{"compound": "Sc3GaO", "space_group": "P63/mmc", "system": "Al substituting for Ga, site fraction 1/6", "method": "LDA", "density of states within about 0.4 eV of the Fermi level [states/eV per atom]": 0.808}
{"compound": "dititanium trisulfide", "space_group": "P-31c", "system": "neutral Ti vacancy (site 3 of 3), cell size N_atoms = 40", "method": "GGA-PBEsol", "density of states within about 0.4 eV of the Fermi level [states/eV per atom]": 0.553}
{"compound": "Ni3Sn-type Ni3In", "system": "Au substituting for In, site fraction 1/6", "method": "r²SCAN", "density of states within about 0.4 eV of the Fermi level [states/eV per atom]": 0.909, "spin polarisation near the Fermi level [%]": -50.02, "net spin moment of the cell [μB]": 6.202, "largest spin moment on one atom [μB]": 0.419}
{"compound": "Ni3In7", "space_group": "Im-3m", "method": "SG4", "density of states within about 0.4 eV of the Fermi level [states/eV per atom]": 0.296}
{"compound": "TiMoNi4Si9", "space_group": "Cm", "system": "Cu substituting for Ni (site 4 of 4), site fraction 1/12", "method": "r2SCAN+rVV10", "density of states within about 0.4 eV of the Fermi level [states/eV per atom]": 0.377}
{"compound": "Sc3Pd2In3", "space_group": "P-62m", "system": "neutral In-on-Sc antisite, 24-atom cell", "method": "r2SCAN+SOC", "density of states within about 0.4 eV of the Fermi level [states/eV per atom]": 0.530}
{"compound": "Nb2V3Rh", "space_group": "P63/mmc", "method": "GGA-PBEsol", "density of states within about 0.4 eV of the Fermi level [states/eV per atom]": 1.059}
{"compound": "Hf2ZrC2", "space_group": "R-3m", "system": "Nb substituting for Zr, site fraction 1/7", "method": "rev-vdW-DF2", "density of states within about 0.4 eV of the Fermi level [states/eV per atom]": 0.471}
{"compound": "TaNb4Si3", "space_group": "I4/mcm", "method": "HSE", "density of states within about 0.4 eV of the Fermi level [states/eV per atom]": 0.407}
{"compound": "Mg3NiAu2", "space_group": "P4/mmm", "method": "r²SCAN", "density of states within about 0.4 eV of the Fermi level [states/eV per atom]": 0.362}
{"compound": "Co3Ni4Al7", "space_group": "Pm", "system": "neutral C interstitial, 28-atom cell", "method": "r2SCAN+rVV10", "density of states within about 0.4 eV of the Fermi level [states/eV per atom]": 0.457}
{"compound": "Zr4ZnGa", "space_group": "I422", "system": "neutral Ga on the Zr site, cell size N_atoms = 24", "method": "r²SCAN", "density of states within about 0.4 eV of the Fermi level [states/eV per atom]": 0.919}
{"compound": "Ta3Ru", "space_group": "Pm-3n", "system": "neutral N interstitial defect, cell size N_atoms = 32", "method": "HSE03", "density of states within about 0.4 eV of the Fermi level [states/eV per atom]": 0.472}
{"compound": "titanium trialuminide", "space_group": "P63/mmc", "method": "MVS", "density of states within about 0.4 eV of the Fermi level [states/eV per atom]": 0.498}
{"compound": "CrSb3Se6S2", "space_group": "C2/m", "method": "mBEEF", "density of states within about 0.4 eV of the Fermi level [states/eV per atom]": 0.292, "spin polarisation near the Fermi level [%]": -4.74, "largest spin moment on one atom [μB]": 2.911}
{"compound": "Co6HfGe4", "space_group": "P-6m2", "method": "rMS-RPBEl", "density of states within about 0.4 eV of the Fermi level [states/eV per atom]": 0.698}
{"compound": "ThIrSi3", "space_group": "I4mm", "system": "ε_biaxial = -2%, strain plane (001) in the ordered-cell basis", "method": "GGA-PBEsol", "density of states within about 0.4 eV of the Fermi level [states/eV per atom]": 0.398}
{"compound": "TiMo6Al", "space_group": "C2/m", "system": "neutral Mo vacancy (next to 2 Al, 4 Mo and 2 Ti), cell size N_atoms = 24", "method": "LDA", "density of states within about 0.4 eV of the Fermi level [states/eV per atom]": 0.791}
{"compound": "TiAl2", "space_group": "Cmmm", "system": "Co substituting for Al (site 3 of 3), site fraction 1/24", "method": "GGA-PBEsol", "density of states within about 0.4 eV of the Fermi level [states/eV per atom]": 0.563}
{"compound": "AuAgIn4", "space_group": "P4/mmm", "system": "neutral Au-on-In antisite, 24-atom cell", "method": "HSE", "density of states within about 0.4 eV of the Fermi level [states/eV per atom]": 0.321}
{"compound": "Zr5FeSb3", "space_group": "P63/mcm", "method": "BEEF-vdW", "density of states within about 0.4 eV of the Fermi level [states/eV per atom]": 0.702, "spin polarisation near the Fermi level [%]": -2.64, "largest spin moment on one atom [μB]": 1.407}
{"compound": "ScFeSi", "space_group": "P-62m", "method": "WC", "density of states within about 0.4 eV of the Fermi level [states/eV per atom]": 0.747, "spin polarisation near the Fermi level [%]": -8.98, "largest spin moment on one atom [μB]": 0.319}
{"compound": "ZrNb2WN4", "space_group": "P3m1", "system": "Ta substituting for Nb (site 1 of 2), site fraction 1/8", "method": "optB88-vdW", "density of states within about 0.4 eV of the Fermi level [states/eV per atom]": 0.312}
{"compound": "Ba2Zn3HgAl2Ge2", "space_group": "C2", "method": "BLYP", "density of states within about 0.4 eV of the Fermi level [states/eV per atom]": 0.318}